Calculated properties

[DFT-PBEsol] zinc blende Zn0.67Mg0.33O with uncompensated vacancies on 4.17% of the O sites, stress-free, one quasi-random Zn32Mg16O46 cell (remark: the same calculation in HSE06 missed its lab check): calculated energy band gap (counting any defect levels) = 1.5 eV
[PBEsol ΔSCF on r²SCAN+rVV10 geometries] (101)-oriented α-cristobalite SiO2 with a single-silanol surface concentration of 4.9 × 10¹⁴ cm⁻², C atom (in C10H25HfN2O; bonded to 3 H and C; one of 5 alike) of the adsorbed product of the step O-Hf(NEtMe)3* + tBuOH → O-Hf(NEtMe)2(OtBu)* + HNEtMe (earlier: Hf(NEtMe)4 binds at O-H and loses NEtMe as HNEtMe), coverage 0.61 per nm² (remark: not checked against measurements; the product may have lower forms): core-level C 1s binding-energy shift (relative to C bonded to 3 H and C in gaseous tBuOH) = -0.58 eV
[HSE06 ΔSCF on r²SCAN geometries] A-type La2O3, Y at the La position next to N at the O position, charge -1, on the O site with 6 La at 2.73 Å, atom: O with 1 Y at 2.35 Å and 3 La at 2.35 Å, 2.3 Å from the defect (remark: such values missed their lab check): O 1s BE shift referenced to the same crystallographic site in the pristine host = -0.12 eV, O 1s binding energy minus its site-averaged value in the defect-free lattice = 0.01 eV
[HSE06 ΔSCF on r²SCAN+rVV10 geometries] hydroxylated (0001) surface of α-Al2O3 with a bridging OH density of 15.3 nm⁻², C atom (in a molecule with no bond to the surface; bonded to 3 H and C) of intact adsorbed EtCOOH, coverage 0.73 per nm² (remark: not checked against measurements): C 1s core-level shift relative to C bonded to 3 H and C in gas-phase EtCOOH = -0.85 eV
[r²SCAN+rVV10] β-Si3N4(0001) surface terminated with 6.0 OH and 6.0 NH per nm², band of the rock of CH3 bonded to Si (mixed with the torsion of OH bonded to Si; the 3rd highest in wavenumber of 3 such; 3 modes per cell) at the reacting site after the step O-H* + SiMe3(NMe2) → O-SiMe3* + HNMe2, 1.5 nm² cell (remark: not checked against measurements; the product may have lower forms; less sure, as it couples to atoms that were held): per-cell infrared absorption intensity for light polarized normal to the surface = 14 km/mol
[DFT-HSE06] ordered Hf0.5Zr0.5O2 (No. 7), Co at the Hf position, polar orthorhombic phase, Hf and Zr in alternate (001) planes, charge -3, spin 1, about C1 symmetry, nucleus: O with 1 Hf at 2.08 Å, 2 Zr at 2.11 to 2.17 Å and 1 Co at 2.35 Å, 2.35 Å from the atom with the most spin: p-projected spin magnetization within the atom's PAW sphere = 0.013 electrons
[binary-encounter-Bethe (BEB) theory on Hartree-Fock orbitals with an ωB97M-V threshold] gaseous CFBr2I, name: dibromofluoroiodomethane (remark: this method missed its lab check): maximum of the total ionization cross section σ_ion(E) for electron collisions = 14.6 Å²
[rev-vdW-DF2] the reaction SiH3N(CH3)2* → SiH2N(CH3)2* + H* on Co/Si-terminated CoSi(100) precovered with 4.3 PF3 per nm², 1.17 nm² cell (remark: this method missed its lab check on clean surfaces' barriers): transition-state energy referenced to the vapor-phase reactant = -1.05 eV, transition-state destabilization relative to the clean surface, both energies referenced to the gas (positive = less stable) = 0.93 eV
[PBEsol ΔSCF on r²SCAN geometries] beta-Ga2O3 (C2/m), Pt on Ga's site, charge -1, on the Ga site with 6 O at 1.94 to 2.07 Å, atom: O with 3 Ga at 1.88 to 2.08 Å and 1 Pt at 2.07 Å, 2.1 Å from the defect (remark: such values missed their lab check): O 1s BE shift referenced to the same crystallographic site in the pristine host = 0.02 eV, O 1s binding energy minus its site-averaged value in the defect-free lattice = 0.14 eV
[r²SCAN+rVV10] Ti_4 cluster on the clean m-HfO2(-111) surface, unreacted with the surface (remark: this method missed its lab check): flat-lying to heaped or upright conversion energy = 0.51 eV
[r²SCAN + T-matrix and Boltzmann transport] ZnInGaO4 (R3m), Au on Zn's site, ordered model, charge +1, no free-carrier scattering, 1e20 defects/cm³ (remark: this method missed its lab check on dopants that give free carriers; the defect's scattering is probably a little low; the real, disordered material conducts heat much less well): phonon thermal conductivity parallel to the c-axis at T = 300 K = 13.8 W/(m K)
[RPBE] 2-atom Nb cluster on the bare (001) surface of tetragonal, β-Mo2N-type W2N, lowest form found, unreacted with the surface (remark: the same calculation in r2SCAN+rVV10 missed its lab check; rests on an intact structure that is metastable against reacting with the surface; the surface is metastable, as it has a lower form): energy per atom to break the cluster up completely into isolated adatoms on the surface = 0.26 eV, E_(N−1) + E1 − EN (adsorbed clusters and isolated adatom) = 0.52 eV, E_form per atom (vs. bulk metal) = 1.08 eV, mean adsorption energy per atom relative to free atoms (positive = exothermic) = 5.30 eV
[DD-RSH-CAM] ordered Mg0.5Zn0.5O (No. 26), C at the O position, an ordered alloy, on the 2a site with 2 Mg + 2 Zn neighbours at a mean 1.98 Å (remark: a charge may not be stable): ZPL (h⁺ capture at q = +3) = 2.96 eV, relaxation energy for hole capture in charge state +3 = 1.41 eV, ⟨ħω⟩ (h⁺ capture, initial q = +3) = 50 meV, lower-bound Huang-Rhys factor for capture of a hole by the defect with charge +3 = 28.5, classical barrier height Eb for nonradiative h⁺ capture at q = +3 = 0.42 eV, free-to-bound emission peak (radiative hole capture, initial q = +3) = 1.55 eV
[r²SCAN+rVV10//rev-vdW-DF2] Al(acac)(CH3)2 adsorbate on the (100) facet of rhodium, acac: acetylacetonate (remark: the same calculation in rev-vdW-DF2 missed its lab check on binding energies): ΔG of adsorption at 200 °C and a pressure of 10 Pa, harmonic adsorbate model = -1.43 eV, ΔG of adsorption at 300 °C and a pressure of 10 Pa, harmonic adsorbate model = -1.09 eV, ΔG of adsorption at 400 °C and a pressure of 10 Pa, harmonic adsorbate model = -0.76 eV
[r²SCAN+rVV10 on r²SCAN geometries] added Co atom in a-Y2Si2O7, charge 0, mean over cells' lowest sites (remark: not checked against measurements; a learned potential made the glass; the glass settled further in some cells): heat of solution relative to bulk Co = 2.59 eV, E_sol (ref. free Co atom) = -2.30 eV
[DFT-PBEsol] Ge(100)-p(2×2) (clean, buckled dimers), band of the antisymmetric C-H stretch of CH3 bonded to C (7 modes per cell) at the reacting site after the step Hf(NEtMe)4 → Hf(NEtMe)3* + NEtMe*, 1.3 nm² cell (remark: another conformer than in r2SCAN+rVV10; the product may have lower forms): average length of the stretching bonds = 1.104 Å
[PBEsol ΔSCF on r²SCAN+rVV10 geometries] bare Cu(111) surface, Ni atom (bonded to 4 C, and to 3 Cu of the surface) of intact adsorbed Ni(CO)4, coverage 1.14 per nm² (remark: not checked against measurements; less sure for a transition metal in a compound): XPS chemical shift of Ni 2p3/2 vs. Ni bonded to 4 C in Ni(CO)4(g) (adsorbate-free surface work function added) = -2.60 eV
[rev-vdW-DF2] H–Si(100)(2×1) with one Si–H bond per dimer atom, band of the symmetric C-H stretch of CH3 bonded to C (one mode per cell) at the reacting site after the step Si-H* + Ru(EtCp)(dmpd) → Si-Ru(EtCp)* + Hdmpd (dmpd = 2,4-dimethylpentadienyl), 1.2 nm² cell (remark: the product may have lower forms): average length of the stretching bonds = 1.103 Å
[r²SCAN+rVV10] rock-salt CaO with 1 Zn for Ca in 16 formula units, stress-free, space group I4mm, pseudocubic axes a ≤ b ≤ c (remark: this method missed its lab check; functionals give different space groups): soft-mode wavenumber along a = 64 cm^-1, soft-mode frequency ωs in the b direction = 64 cm^-1, soft-mode frequency ωs in the c direction = 46 cm^-1, proportion of the ionic dielectric response along a arising from the soft phonon = 0.50, Δε_soft/ε_ion along b = 0.50, proportion of the ionic dielectric response along c arising from the soft phonon = 0.68
[DFT-r2SCAN] amorphous indium zinc oxide with an atomic In:Zn ratio of 1:3, O atom (bonded to 1 In and 3 Zn; 3.27 Å from the defect) at an O vacancy with one H 3.5 Å away (charge -1; as H on metal; the missing O was bonded to 1 In and 3 Zn; the metals nearest to the vacant site are Zn at 1.5 Å, Zn at 2.0 Å, Zn at 2.1 Å, In at 2.1 Å and In at 3.5 Å) (remark: not checked against measurements; a learned potential made the glass; it may ionize in a larger cell; metals trap two of the electrons, and in HSE06 such forms are almost never as stable as charge +1; without the cell's charged background, about 0.2 eV higher per unit of positive charge; with the core hole its sign may differ): initial-state chemical shift of the O 1s binding energy from its mean in the defect-free film = -0.38 eV, O 1s binding energy shift in the initial-state approximation, relative to the same atom without the defect = 0.15 eV
[LC-ωPBE-D3(BJ)/SMD//B3LYP-D4] the aqueous cleavage of the Ge-N bond of GeF3-NH2 (a cluster model of the oxidised surface of a nitride of Ge) by F⁻, 3 further explicit waters, etchant at 1 mol/L, associative path (remark: this method missed its lab check; no saddle was found, so a constrained structure stands in for it): free energy of the Ge–O bond-forming transition state TS1 relative to the isolated reactants at 25 °C = 32.8 kJ/mol
[DD-r²SCAN] monoclinic O2Zr, Sn at the Zr position, net spin 1 μB at charge +1 and 0 μB at charge 0 (remark: such values missed their lab check): vertical emission energy for radiative electron capture at charge state +1 = 4.02 eV
[DFT-HSE06] V_O with added H near the a-ZrO2/a-SiO2 interface, 0.3 Å into the amorphous ZrO2 from interface 1 (remark: one site in one model; a lower structure may be missing; the passivant doesn't stay bonded at the defect; includes a wider rearrangement of the stack; not checked against measurements): E_reaction (passivation, H2 reservoir) at EF = E_midgap of amorphous ZrO2, negative for exothermic = -0.54 eV
[r²SCAN+rVV10] 4-atom bismuth cluster on the bare (110) surface of rutile TiO2, unreacted with the surface (remark: this method missed its lab check; depends on the slab's thickness): flat-lying to heaped or upright conversion energy = -0.69 eV
[rev-vdW-DF2] Si2Cl6* → 2 SiCl3* on Si-terminated TaSi2(10-12) with 5.2 nm⁻² of preadsorbed I, 1.53 nm² cell (remark: this method missed its lab check on clean surfaces' barriers; only an estimate, as no saddle converged): transition-state energy relative to the adsorbed reactant = 2.23 eV, transition-state energy referenced to the vapor-phase reactant = 1.66 eV
[HSE06 on r²SCAN geometries] amorphous 2:1:3 indium-gallium-zinc oxide, O atom (bonded to 3 In and 1 Zn; 2.79 Å from the defect) at an O vacancy holding one H (charge +1; as H on metal; the missing O was bonded to 2 In and 2 Zn; nearest metals Zn at 2.0 Å, In at 2.3 Å, In at 2.3 Å, Zn at 3.0 Å and Zn at 3.1 Å) (remark: such values missed their lab check; a learned potential made the glass): nuclear quadrupole coupling constant C_Q of ¹⁷O = 2.16 MHz
[optB88-vdW//rev-vdW-DF2] HCHO(ads) → HCO(ads) + H(ads) on Mo(110) at a F precoverage of 10.7 nm⁻², 1.12 nm² cell (remark: not checked against measurements; the layer rearranges into a higher form than its reference, and a lower one may exist; the layer has a lower arrangement that the search missed): ΔE_rxn (species adsorbed separately) = -0.46 eV
[HSE06 on r²SCAN geometries] amorphous gallium zinc oxide with an atomic Ga:Zn ratio of 2:1, O atom (neighbours Ga at 1.81 Å (which has 4 O), Ga at 1.87 Å (4 O), Ga at 1.95 Å (5 O); 3.78 Å from the defect) at an O vacancy holding one H (charge -1; as H on metal; the missing O was bonded to 2 Ga and 1 Zn; nearest metals Zn at 1.8 Å, Ga at 1.8 Å, Ga at 2.4 Å, Ga at 3.0 Å and Ga at 3.2 Å) (remark: such values missed their lab check; a learned potential made the glass; it may ionize in a larger cell; metals trap two of the electrons): nuclear quadrupole coupling constant C_Q of ¹⁷O = 4.75 MHz, EFG asymmetry parameter η = 0.69
[harmonic transition-state theory on RPBE//rev-vdW-DF2] the reaction Me-amd* → CH3NC(CH3)NCH2* + H* on Ru(10-15) precovered with 23.6 B per nm², 1.35 nm² cell, Me-amd: N,N'-dimethylacetamidinate (remark: the surface itself rearranges; the barrier may be far too high, as the path may not begin at the reactant's lowest pose; the search may have missed a lower arrangement of the layer; the barrier may be too low, as DFT didn't follow the whole path): log10 of the reverse rate constant in s⁻¹ at 300 °C, per site at unit coverages = -7.9
[LAK ΔSCF on r²SCAN geometries] amorphous 3:2:1 indium-gallium-zinc oxide, Zn atom (neighbours O at 1.95, 1.96 and 1.97 Å; H at 1.85 Å; nearest metal Zn at 3.09 Å; 1.85 Å from the defect) at an O vacancy holding one H (charge +1; as H on metal; the missing O was bonded to 1 In, 1 Ga and 2 Zn; nearest metals In at 2.0 Å, Zn at 2.1 Å, Zn at 2.3 Å, Ga at 2.5 Å and In at 3.6 Å) (remark: not checked against measurements; a learned potential made the glass; includes a lasting rearrangement of the glass; without the cell's charged background, about 0.2 eV higher per unit of positive charge): Zn 2p core-level binding energy shift relative to the Zn average in the defect-free film = 0.36 eV
[DFT-r2SCAN] amorphous indium gallium oxide with an atomic In:Ga ratio of 1:5, O atom (bonded to 3 Ga; 3.06 Å from the defect) at an O vacancy (charge +2; the missing O was bonded to 3 Ga; nearest metals Ga at 1.9 Å, Ga at 2.2 Å, Ga at 2.8 Å, Ga at 3.0 Å and Ga at 3.3 Å) (remark: such values missed their lab check; a learned potential made the glass; includes a lasting rearrangement of the glass): nuclear quadrupole coupling constant C_Q of ¹⁷O = 4.91 MHz, EFG asymmetry parameter η = 0.33
[r²SCAN+rVV10] initially bare (100) surface of ZrN after replacing 2.4 N per nm² with 2 O each, removal of one surface atom as Zr(g), 0.84 nm² cell (remark: not checked against measurements; a rebuilt layer, which a real surface needn't reach; an upper bound): removal energy at the easiest site found, with any ligands taken from the surface = 7.79 eV